RPBE on rescaled r2SCAN geometries predicts that the Al_Mo-C_i pair in Mo (space group Im-3m, No. 229) (supercell of 108 sites, pair distance 2.22 Å, 4 shared host neighbours, C with 5 neighbouring Mo) (remark: not checked against measurements; the interaction reaches far, so further shells and periodic images may matter) has an Eb (positive if bound) of -0.293 eV. RPBE//rev-vdW-DF2 predicts that RuO(dmpd) adsorbed on Ru(10-15) (dmpd: 2,4-dimethylpentadienyl) (remark: the same calculation in rev-vdW-DF2 missed its lab check) has a formation energy ΔEf with respect to solid ruthenium and gaseous CH4, H2O and H2 of 6.58 eV. HSE06 on r2SCAN geometries (VASP) predicts that Bi on P's site at the antiphase boundary on (110) in GaP (space group F-43m) (after sliding sideways from the ideal structure, charge 0, relative to its site in the bulk) (remark: not checked against measurements; the reference site may not be converged) has an E_site at d = 1.0 Å from the fault center (neighbors: 1 P, 3 Ga) of -0.239 eV and a site energy at 2.9 Å from the fault center with 4 Ga neighbors of 0.114 eV. r2SCAN meta-GGA gives In_Si in NiSi (space group Pnma, No. 62) (remark: not checked against measurements) an E_f − E_f,min for In sites, Ni-rich limit bounded by zero native defect formation energy of 0.00 eV, an E_f − E_f,min for In sites, Si-rich limit bounded by zero native defect formation energy of 0.16 eV and an E_f − E_f,min for In sites at mid-range chemical potentials of 0.00 eV. B2GP-PLYP-D3(BJ)//ωB97X-D3(BJ) predicts that cleavage of the CH2FCH2–F bond in gas-phase CH2FCH2F (parent molecule: 1,2-difluoroethane) (remark: not checked against measurements) has a bond strength (BDE, 0 K) of 4.68 eV. PBEsol on HSE06 geometries predicts that C_i in zinc-blende Si0.5Ge0.5 (an ordered alloy, charge -1, spin 1/2, about Cs symmetry, nucleus: C with 2 Si at 1.78 Å and 1 Ge at 1.88 Å, part of the defect, 1.88 Å from the atom with the most spin) (remark: rough, as it's sensitive to the k-mesh) has an A_iso(¹³C) of 1.66 MHz and a dipolar part of the ¹³C hyperfine interaction, (A∥ − A_iso)/2 of 1.50 MHz. ωB97X-D3(BJ) gives gaseous C2F5CH2OH (name: 2,2,3,3,3-pentafluoro-1-propanol) a vibrational zero-point energy of 1.928 eV. PBEsol (partly with r2SCAN force constants) + T-matrix and Boltzmann transport gives Er_Al in sapphire (Al2O3) (defect charge q = 0, orientation-averaged) (remark: the same calculation in r2SCAN missed its lab check; may not be converged in the phonon mesh) a lattice thermal conductivity at 300 K for a defect concentration of 1 × 10¹⁷ cm⁻³ of 36.4 W/m·K, a lattice thermal conductivity at 300 K for a defect concentration of 1 × 10¹⁸ cm⁻³ of 36.0 W/m·K, a κL at 300 K with 1 × 10¹⁹ defects/cm³ of 33.5 W/m·K, a phononic thermal conductivity at 300 K with 1 × 10²⁰ defects per cubic centimeter of 24.6 W/m·K and a phonon thermal conductivity at 300 K and a defect density of 1 × 10²¹ cm⁻³ of 10.3 W/m·K.